DFT results

Q: What does HSE06-D3(BJ)//r²SCAN+rVV10 give for the reaction N-H* + SiH3(NSi2H6) → N-SiH2(NSi2H6)* + H2 (first ligand exchange) on β-Si3N4(0001) with 6.0 NH2 and 6.0 NH per nm² (1.50 nm² cell) (remark: not checked against measurements)?
A: The adsorption energy of the reactant before it reacts (negative values mean binding) is -0.60 eV, the reaction energy with both reactants and products at infinite separation is -0.91 eV, the reaction energy from separated reactants to separated products, best site found is -1.08 eV and the pre-desorption reaction energy, from separated reactants to adsorbed products is -0.85 eV.

Task: estimate the r²SCAN+rVV10 result for the reaction O-H* + O-Zr(NMe2)3* → (O)2Zr(NMe2)2* + HNMe2 (later ligand exchange; following O-H* + Zr(NMe2)4 → O-Zr(NMe2)3* + HNMe2; the grafted Zr is bonded to one O and two OH of the surface) on hydroxylated α-Al2O3(0001) with 15.3 bridging OH/nm² (surface supercell of 1.37 nm²) (remark: this method missed its lab check on barriers).
Answer: activation energy Ea 0.15 eV, Ea,rev (from adsorbed products) 0.25 eV and energetic span of the reaction path, desorption included (largest rise from any state to a later one) 0.86 eV

Q: What does LDA give for RP-phase Sr5Ti4O13 ((001) film clamped to the lattice of SrRuO3, space group C2/c, the ideal Ruddlesden-Popper cell's axes a ≤ b, single domain at 0 K and fixed strain) (remark: the same calculation in r2SCAN+rVV10 missed its lab check; functionals disagree on whether it's polar)?
A: The secant permittivity along the film normal between ±1 MV/cm is 42.5, the induced out-of-plane polarisation at a field of 1 MV/cm is 3.67 μC/cm2 and the energy density ∫E dP on charging to 1 MV/cm along the surface normal is 1.84 J/cm³.

Task: estimate the B3LYP-D4/C-PCM result for the third transition state in the aqueous cleavage of the Al-O bond of [Al(OH)3-OSi(OH)3]⁻ (a cluster model of a silicate of Al) by H3PO4 (3 further explicit waters, etchant at 1 mol/L, a path on which the metal first binds the new group; at this point: Al-O breaks).
Answer: r(Al–O_leaving) 2.655 angstrom and magnitude of the imaginary wavenumber 69 1/cm